G0W0 with spin-orbit coupling predicts that spinel ZnGa2O4 (Fd-3m) has a calculated band gap of 4.98 eV.
DFT (r2SCAN) gives As2 Sc3 Te1 (I4/mmm) a net magnetic moment of 0.00 μB/atom.
DFT (r2SCAN) gives the (10-12) face of Hg2 La1 (P6/mmm) a work function of 3.11 eV.
r2SCAN+rVV10 gives Cd1 Na2 S2 (Ibam) a calculated band gap of 2.24 eV.
hybrid DFT (HSE06) predicts that Cd1 Mg2 Te3 (Cc) has a lattice thermal conductivity along a at 300 K by the Boltzmann equation in HSE06 of 5.45 W/(m K), a lattice thermal conductivity along b at 300 K by the Boltzmann equation in HSE06 of 5.04 W/(m K), a lattice thermal conductivity along c at 300 K by the Boltzmann equation in HSE06 of 5.61 W/(m K), a free path beyond which half of the heat is carried at 300 K by the Boltzmann equation in HSE06 of 185.4 nm, a mean lattice thermal conductivity with one isotope of each element at 300 K by the Boltzmann equation in HSE06 of 5.39 W/(m K) and a share of the heat-carrying phonons' scattering that is by four-phonon collisions at 300 K by the Boltzmann equation in HSE06 of 16.6 %.
DFT (PBEsol) predicts that Sc4Mg3Zn (P4/mmm) has a shear modulus of 27 GPa and a Young's modulus of 71 GPa.
r2SCAN+rVV10 predicts that the (31-2) face of K1 Sn4 Te5 (C2/m) has a surface energy of 0.28 J/m2.
DFT (r2SCAN) predicts that Bi1 Se2 Y3 (P-3m1) has a shear modulus of 37 GPa and a Young's modulus of 96 GPa.
r2SCAN's bands fitted to HSE06's (with spin-orbit coupling) predicts that Cd1 Te1 (temperature: 600, bands: hse06, carriers: electrons, doping: 19) has a band gap of the bands used, in HSE06 with spin-orbit coupling of 1.28 eV.
hybrid DFT (HSE06) predicts that Ca3 Mn1 O4 (C2/m) (remark: without scattering by spins) has a lattice thermal conductivity along a at 300 K by the Boltzmann equation in HSE06 of 4.08 W/(m K), a lattice thermal conductivity along b at 300 K by the Boltzmann equation in HSE06 of 5.17 W/(m K), a lattice thermal conductivity along c at 300 K by the Boltzmann equation in HSE06 of 3.74 W/(m K), a mean lattice thermal conductivity with one isotope of each element at 300 K by the Boltzmann equation in HSE06 of 4.36 W/(m K) and a lattice thermal conductivity in its best direction at 300 K by the Boltzmann equation in HSE06 of 5.17 W/(m K).
DFT (PBEsol) gives Co1 Ga5 Tb1 (P4/mmm) (remark: 4f moments left out) a net magnetic moment of 0.00 μB/atom.
DFT (r2SCAN) predicts that Ge1 Mo1 Zr1 (Pnma) has a resistivity at 300 K of a square wire 8 nm wide in r2SCAN, with any correction for spin-orbit coupling of 55.0 μΩ cm, a Drude lifetime of the electrons at 300 K in r2SCAN, with any correction for spin-orbit coupling of 13.8 fs, a phonon-limited resistivity at 77 K by Ziman's formula in r2SCAN, with any correction for spin-orbit coupling of 5.10 μΩ cm, a plasma energy in r2SCAN of 2.99 eV, a rise of the phonon-limited resistivity with temperature at 300 K in r2SCAN, with any correction for spin-orbit coupling of 0.372 % per K and a ratio of the highest to the lowest resistivity by direction in r2SCAN, with any correction for spin-orbit coupling of 1.68.